{"formula": "FeSi-type MnSi", "case": "(100) facet", "xc": "r²SCAN", "remark": "on (100), N next to Mn, H to Mn and Si", "energy of NH3's fragments side by side in r2SCAN [eV]": 0.03}
{"formula": "BaCdO", "sg": "P4/nmm", "case": "(110) facet", "xc": "r²SCAN", "remark": "on (110), N next to Ba, H to O", "energy of NH3's fragments side by side in r2SCAN [eV]": -0.26}
{"formula": "HfTi3C4", "sg": "R-3m", "case": "(01-18) facet", "xc": "r²SCAN", "remark": "on (01−18), N next to Hf, H to C", "energy of NH3's fragments side by side in r2SCAN [eV]": -0.59}
{"formula": "CaZn2N2", "sg": "P-3m1", "case": "(0001) facet", "xc": "r²SCAN", "remark": "on (0001), N next to Zn, H to N", "energy of NH3's fragments side by side in r2SCAN [eV]": -0.71}
{"formula": "Yb3LuNiCu3Sn4", "sg": "Pmc21", "case": "(011) facet", "xc": "r²SCAN", "remark": "on the Yb3LuCu2Sn2 side of (011), next to Cu and Lu", "energy of NH3's fragments side by side in r2SCAN [eV]": -1.84}
{"formula": "La22YThOTe46", "sg": "P1", "case": "(001) facet", "xc": "r²SCAN", "remark": "on the OTe11 side of (001), N next to Th, H to O", "energy of NH3's fragments side by side in r2SCAN [eV]": -0.95}
{"formula": "HfNi14Si", "sg": "P4/mmm", "case": "(101) surface", "xc": "r²SCAN", "remark": "on the HfNi7 side of (101), N next to Hf, H to Ni", "energy of NH3's fragments side by side in r2SCAN [eV]": -1.78}
{"formula": "Ti4N5", "sg": "I4/m", "case": "(001) facet", "xc": "r²SCAN", "remark": "on (001), N next to Ti, H to N", "energy of NH3's fragments side by side in r2SCAN [eV]": -0.55}
{"formula": "Nd5NSe4", "sg": "P-1", "case": "(103) facet", "xc": "r²SCAN", "remark": "on (103), N next to Nd, H to N", "energy of NH3's fragments side by side in r2SCAN [eV]": -1.07}
{"formula": "La5NSe4", "sg": "I4/m", "case": "(001) surface", "xc": "r²SCAN", "remark": "on (001), N next to La, H to N", "energy of NH3's fragments side by side in r2SCAN [eV]": -1.34}
{"formula": "ScCu14Al", "sg": "Amm2", "case": "(100) facet", "xc": "r²SCAN", "remark": "on the ScCu7 side of (100), next to Cu and Sc", "energy of NH3's fragments side by side in r2SCAN [eV]": -1.55}
{"formula": "Ba3ZnO", "sg": "Pnma", "case": "(100) facet", "xc": "r²SCAN", "remark": "on (100), N next to Ba, H to O", "energy of NH3's fragments side by side in r2SCAN [eV]": -0.78}